Computed values

Calculations on the gas-phase protolysis WCl6 + CH3SH → W(CH3S)Cl5 + HCl with ωB97X-D3(BJ) yield a length of the reacting W–Cl bond in the first reactant of 2.27 Å, a Mayer's bond order for the reacting tungsten-chlorine bond in the first-listed reactant of 1.17, a Hirshfeld stockholder charge of the first reactant's tungsten atom of 0.57 e, a bond distance d(H–S) (reactant 2, reacting bond) of 1.34 Å and a Mayer bond order in reactant 2 of the H–S bond involved in the reaction of 0.98. With r²SCAN on HSE06 geometries, we obtain for a substitutional hafnium impurity at the gallium site in zinc-blende GaAs (charge 0, spin 1/2, about D2 symmetry, nucleus: As with 4 Ga at 2.44 to 2.46 Å, 6.23 Å from the atom with the most spin, mean of 4 alike) (remark: another electronic state than HSE06's) an arsenic-75 quadrupolar coupling constant CQ of -5.55 MHz and a local spin population from Voronoi analysis of 0.007 electrons. With HSE, we obtain for a substitutional vanadium impurity at the silicon site neighboring hydrogen at an interstitial site in 4H-SiC (4H polytype, charge -1, spin 1/2, on the hexagonal site of Si, about Cs symmetry, nucleus: V with 1 H at 1.66 Å and 4 C at 1.97 to 2.07 Å, part of the defect and with the most spin) (remark: a mean over unlike nuclei or directions) a local spin population from Voronoi analysis of 0.987 electrons, a spin-up minus spin-down s occupation in the atom's PAW sphere of 0.009 electrons, a local p-channel spin population (PAW-sphere projection) of 0.004 electrons and a Nd↑ − Nd↓ in the atom's PAW sphere of 0.981 electrons. Calculations on the gas-phase reaction SiH2Cl2 + HBr → SiHBrCl2 + H2 with transition-state theory with Eckart tunneling on ωB97M-V//ωB97X-D3(BJ) (remark: this method missed its lab check on rates) yield a high-pressure-limit log₁₀(reaction efficiency per collision) at 100 °C of -24.9, a high-pressure-limit log₁₀(reaction efficiency per collision) at 200 °C of -20.4, a high-pressure-limit log₁₀(reaction efficiency per collision) at 300 °C of -17.4 and a high-pressure-limit log₁₀(reaction efficiency per collision) at 400 °C of -15.3. With r²SCAN on HSE06 geometries, we obtain for Au on Sn's site in rutile SnO2 (P42/mnm) (charge 0, spin 1/2, about C2h symmetry, nucleus: Sn with 6 O at 2.01 to 2.07 Å, 3.22 Å from the atom with the most spin, mean of 2 alike) (remark: the isotropic part lacks core polarization) a Fermi contact term of the ¹¹⁹Sn hyperfine interaction of 141 MHz and an anisotropic part (A∥ − a)/2 of the ¹¹⁹Sn hyperfine interaction of -6.72 MHz. With r²SCAN on HSE06 geometries, we obtain for Hf on Si's site next to Si on N's site in beta-Si3N4 (P63/m) (charge -2, spin 1/2, on the N site with 3 Si at a mean 1.74 Å, about C1 symmetry, nucleus: Si with 4 N at 1.70 to 1.75 Å, 5.11 Å from the atom with the most spin) a local spin population from Voronoi analysis of 0.010 electrons. With DD-PBE0 on HSE06 geometries, we obtain for a substitutional aluminum impurity at the gallium site neighboring a substitutional calcium impurity at the gallium site in wurtzite GaN (charge +1, spin 1, about C1 symmetry, nucleus: N with 3 Ga at 1.96 to 1.98 Å and 1 Ca at 2.26 Å, 3.84 Å from the atom with the most spin) an isotropic ¹⁴N hfcc of 11.7 MHz, a dipolar hyperfine coupling T of ¹⁴N (A∥ = A_iso + 2T) of 16.4 MHz, an e²Qq/h (¹⁴N) of 3.45 MHz and a local spin population from Voronoi analysis of 0.689 electrons. Calculations on the recoil ejection of GaF from the surface of reconstructed a-InGaZnO4 surface with OH, where F has displaced OH at 6.9 per square nanometre (kick along the outward normal to the group GaF as a whole with ligands that it shared with its neighbours, which has 3 Ga-O, 1 Ga-F and 1 F-In bonds to the surface and whose Ga lies 1.70 Å below the highest atom, 1.16 nm² cell at 0 K) with PBEsol on r²SCAN geometries (remark: not checked against measurements; a learned potential made the glass) yield an energy to remove a neutral GaF fragment to infinity without any relaxation of 9.05 eV. With HSE06 on r²SCAN geometries, we obtain for an O atom (bonded to 2 Ga and 1 Zn; 3.42 Å from the defect) at an O vacancy with one H 3.7 Å away (charge -1; as H on metal; the missing O was bonded to 1 Ga and 3 Zn; the metals nearest to the vacant site are Ga at 1.3 Å, Ga at 1.7 Å, Zn at 2.3 Å, Zn at 3.3 Å and Zn at 3.4 Å) in amorphous oxide with a metal composition of In:Ga:Zn = 1:3:6 (remark: such values missed their lab check; a learned potential made the glass; metals trap two of the electrons, and in HSE06 such forms are almost never as stable as charge +1) a ¹⁷O C_Q of 5.95 MHz. With HSE06 on r²SCAN geometries, we obtain for an H atom (of a hydroxyl; nearest O at 0.980 and 1.84 Å; its O has Zn at 1.88 Å (which has 4 O), In at 2.11 Å (6 O)) at interstitial H (charge -1; as a hydroxyl; nearest metals Zn at 2.3 Å, Ga at 2.5 Å, In at 2.7 Å, In at 3.0 Å and Ga at 3.1 Å) in amorphous oxide with a metal composition of In:Ga:Zn = 2:3:1 (remark: such values missed their lab check, which had only other elements; a learned potential made the glass; it may ionize in a larger cell; metals trap two of the electrons, and in HSE06 such forms are almost never as stable as charge +1; includes a lasting rearrangement of the glass) a ²H quadrupole coupling constant C_Q of 0.247 MHz and an EFG asymmetry parameter η of 0.06. With rev-vdW-DF2, we obtain for Mo(CH2CHCH2)Cp(CO)2 adsorbed on Mo(321) precovered with 6.6 CO per nm² (1.67 nm² surface supercell) (remark: an adsorbate's ring lies on the surface, and has nearly left its metal) a net atoms-in-molecules (AIM) charge of the adsorbate of -2.82 e, a work function change upon adsorption, ΔΦ of -0.22 eV and a harmonic ν_max of the adsorbate of 3150 cm⁻¹. With LAK on r²SCAN geometries, we obtain for tellurium-doped InSb (F-43m) with a dopant concentration of 9.0×10²⁰ atoms/cm³ (6.25% of the antimony replaced) (regular array of uncharged dopant atoms, r2SCAN+rVV10-optimized cell of the undoped host, spin-orbit effects omitted) (remark: the same calculation in HSE06 missed its lab check) a Moss–Burstein shift from rigid-band filling of the pure host to the same electron concentration of 1.071 eV, a m*_opt (undoped host, rigid bands, same electron concentration) of 0.210 mₑ and an unscreened intraband plasma energy ħω_p of the dopant-free host with the Fermi level rigidly shifted to the same electron density of 2.43 eV. Calculations on rs-GaN with 16.7 cation% Ca and 16.7 cation% Sn (stress-free, Ga32Ca8Sn8N48 SQS supercell, one configuration) with r²SCAN+rVV10 yield an ECN(N) of 4.0 and a mean bond length around N of 2.073 Å. With r²SCAN, we obtain for gallium at an interstitial site in NbN (P-6m2) (remark: not checked against measurements) a Ga defect formation energy (reference: elemental bulk Ga) of 9.61 eV. With r²SCAN+rVV10 on rev-vdW-DF2 geometries, we obtain for an ordered monolayer of the silanetriol C4H12O3Si (O-H* + R-Si(OH)3 → O-Si(OH)2R* + H2O, R = butyl) on hydroxylated α-Al2O3(1-102), with 4.1 terminal OH and 4.1 bridging OH per nm² (4.11 molecules per nm², 1 per cell) (remark: this kind of calculation missed its lab check; such changes were mostly too negative; the silanes aren't cross-linked) a WF shift vs. uncoated substrate (flat-band vacuum-level step) of 0.00 eV. With PBEsol on HSE06 geometries, we obtain for a substitutional vanadium impurity at the titanium site in tetragonal SrTiO3 (I4/mcm) (charge 0, spin 1/2, about C1 symmetry, nucleus: V with 6 O at 1.75 to 2.02 Å, part of the defect and with the most spin) (remark: not checked against measurements; some of the distortion may be the host's own) an eQV_zz/h (⁵¹V) of -2.24 MHz. With r²SCAN+rVV10, we obtain for the band of the Si-O stretch of O bonded to Hf and Si (mixed with the Hf-O stretch of O bonded to Hf and Si; one mode per cell) at the reacting site before the step O-HfCl2(OH)* + H2O → O-HfCl(OH)2* + HCl (earlier: HfCl4 binds at O-H and loses Cl as HCl, then H2O replaces the grafted group's Cl with OH, releasing HCl) on hydroxylated α-cristobalite SiO2(101) (single silanols, 4.9 OH/nm²) (1.6 nm² supercell) an average length of the bonds undergoing the stretching vibration of 1.622 Å, an interatomic force constant along the bond axis, from the Cartesian Hessian of 23.7 eV/Å² and an assigned motion's contribution to the vibrational band of 44 %. With LAK on r²SCAN geometries, we obtain for an H atom (neighbours Ga at 1.59 Å (which has 3 O), Ga at 1.78 Å (4 O); nearest O at 2.31 and 2.48 Å) at an O vacancy holding two H (charge 0; as two H on metals; the missing O was bonded to 3 Ga; nearest metals Ga at 1.7 Å, Ga at 1.9 Å, Ga at 2.0 Å, Ga at 3.2 Å and Zn at 3.2 Å) in amorphous GaZnO_x (Ga/Zn = 5/1) (remark: such values missed their lab check, which had only other elements; a learned potential made the glass; includes a lasting rearrangement of the glass) a ²H quadrupole coupling constant C_Q of 0.105 MHz and an EFG asymmetry parameter η of 0.12. With HSE, we obtain for a substitutional nitrogen impurity at the oxygen site neighboring a substitutional yttrium impurity at the zirconium site in baddeleyite (ZrO2) (charge +3, spin 1/2, on the O site with 3 Zr at a mean 2.09 Å, about C1 symmetry, nucleus: Y with 6 O at 2.16 to 2.35 Å, part of the defect, 3.63 Å from the atom with the most spin) (remark: the isotropic part lacks core polarization) a smallest-magnitude principal component of A(⁸⁹Y) of -0.09 MHz, a ⁸⁹Y principal hyperfine coupling constant (intermediate in magnitude) of -0.10 MHz and an yttrium-89 principal hyperfine coupling of greatest magnitude of -0.47 MHz. With r²SCAN on r²SCAN+rVV10 geometries, we obtain for an unsupported 8-cation-layer (101) slab cleaved from ferroelectric o-HfO2 (Pca21) (P ∥ c, 1 × (3 O → 2 N) on each face per 36 Å² cell, ± faces defined by the as-cut P) (remark: not checked against measurements; the film left that phase as it relaxed, and what it became depends on the search; the bare film is only metastable) an oxygen-to-nitrogen exchange reaction energy of the bare film with NH3, evolving H2O, per 3 O replaced by 2 N (negative when favoured) of 3.885 eV. With r²SCAN, we obtain for N on O's site in anatase TiO2 (I41/amd) (net spin 0 μB at charge +5 and 1 μB at charge +4) (remark: it has rearranged away from the named sites; one charge is never the lowest (negative U); from an extrapolated curve; such barriers missed their lab check, and real ones can be far lower) an electron capture barrier Eb (classical, CCD, initial charge state q = +5) of 0.00 eV and a Marcus-theory energy barrier to electron capture, initial charge +5 of 0.00 eV. With PBEsol with a finer k-mesh on r²SCAN+rVV10 geometries, we obtain for the Pt(111)/wz-AlN(0001)/Pt(111) heterostructure under short-circuit conditions (8 cation planes thick, fcc Pt strained to fit the film, abrupt single-domain model, with 1 N removed and 1 O added for each outermost cation at its top interface, at the bottom electrode) (remark: the same calculation in r2SCAN+rVV10 missed its lab check; an electrode reconstructed; includes any change in the interface's bonding) a ΔφBn on switching P from pointing toward the electrode to pointing away from it of -0.09 eV. With r²SCAN, we obtain for an O atom (bonded to 2 In and 2 Zn; 3.25 Å from the defect) at an O vacancy (charge 0; the missing O was bonded to 1 In and 3 Zn; nearest metals Zn at 1.7 Å, Zn at 1.7 Å, Zn at 1.7 Å, In at 2.5 Å and In at 3.4 Å) in amorphous InZnO_x (In/Zn = 1/5) (remark: such values missed their lab check; a learned potential made the glass; the sign means little, as η is near 1) a ¹⁷O C_Q of -1.75 MHz and an EFG asymmetry parameter η of 0.95. Calculations on the gas-phase reaction of Co(acac)2 with SiH2Cl2 to form Co(SiHCl2)(acac) and acetylacetone (Hacac) (Hacac: acetylacetone (enol), acac: acetylacetonate) with ωB97M-V//ωB97X-D3(BJ) (remark: not checked against measurements) yield a ΔH_rxn at 298 K of 164.7 kJ mol⁻¹, a reaction Gibbs free energy (T = 100 °C, p = 1 bar) of 149.2 kJ mol⁻¹, a reaction Gibbs free energy (T = 200 °C, p = 1 bar) of 145.4 kJ mol⁻¹, a reaction Gibbs free energy (T = 300 °C, p = 1 bar) of 141.7 kJ mol⁻¹ and a reaction Gibbs free energy (T = 400 °C, p = 1 bar) of 138.1 kJ mol⁻¹. Calculations on the band of the in-plane vibration of H bonded to three Ru (the higher in wavenumber of 2 such; one mode per cell) at the reacting site after the step N2H4 → NHNH2* + H* (N2H4 dissociates at a bond to H) on clean Ru(0001) (1.0 nm² supercell) with rev-vdW-DF2 (remark: not checked against measurements; the product may have lower forms) yield an integrated IR absorption intensity per cell, polarised along the surface normal of 0.0 km/mol. Calculations on a Mo atom (bonded to 5 S at 2.36 to 2.38 Å; 2.3 Å from the defect's centre; 3.0 Å into the monolayer MoS2 from the other interface) at an S vacancy (charge -1; spin moment 1 μB; 1.6 Å into the monolayer MoS2 from the interface) in a stack of amorphous Al2O3 on monolayer MoS2 with PBEsol ΔSCF on HSE06+D3(BJ) geometries (remark: atoms' shifts narrowly missed their lab check; one small model of the interface) yield an initial-state part of the Mo 3d shift (relative to the mean line inside the monolayer MoS2 without the defect) of -0.57 eV. Calculations on Cl diffusion in the Σ9 symmetric tilt grain boundary of fcc Rh with (114) boundary plane and [1-10] tilt axis with RPBE (remark: the same calculation in r2SCAN missed its lab check) yield a Q = E_f + Em along [1-10] (E_f = 0 if no defect must form) of 1.70 eV and a Q = E_f + Em along [22-1] (E_f = 0 if no defect must form) of 2.12 eV. With HSE, we obtain for an O vacancy defect near the interface of an amorphous SiO2 film with a β-Ga2O3(-201) substrate (site 3.8 Å inside β-Ga2O3, measured from interface 2, coordinated by 3 Ga) (remark: one site in one model) a net spin polarization N↑ − N↓ in charge state +2 of 0.00 μ_B and a d(Ga–Ga), shortest across the vacancy in the +2 charge state of 3.48 Å. Calculations on the reactant complex of the gas-phase protolysis Hf(N(CH3)2)3Cp + CH3OH → Hf(N(CH3)2)2(CH3O)Cp + HN(CH3)2 (singlet spin state) with ωB97M-V//ωB97X-D3(BJ) (remark: not checked against measurements) yield a ΔH_298 with respect to the isolated reactants of -31.7 kJ mol⁻¹. Calculations on the reaction Hf(N(CH3)2)4* → Hf(N(CH3)2)3* + N(CH3)2* on Si-terminated HfSi(210) (axes b < c < a) with RPBE//rev-vdW-DF2 (remark: this method puts whole depositions too far uphill) yield a reaction energy at infinite separation of the adsorbed species of -1.03 eV. With RPBE, we obtain for Sn at the coincidence interface of Mo(110) with Si-terminated 3C-SiC(111) (one solute atom per 0.84 nm², matched at 6:5 surface cells, rotated by 19.5°, SiC strained by 2.3% and 0.2%) (remark: the same calculation in r2SCAN missed its lab check; an idealized interface, with no sites tried inside the SiC; includes a transfer of charge that parted faces wouldn't have) a Rice-Wang ΔW_sep per solute, solute retained on the cleaved SiC surface (< 0 embrittling) of -2.23 eV. With RPBE//rev-vdW-DF2, we obtain for the reaction Ir(MeCp)(chd)* → Ir(chd)* + (MeCp)* on Ir(111) precovered with 7.4 O per nm² (1.61 nm² cell, chd: 1,3-cyclohexadiene) (remark: an adsorbed state may be short-lived; the path may rise further; only an estimate, as no saddle converged; the reactant is unbound in this method, so this means little) a forward activation barrier from the adsorbed reactant of 1.20 eV.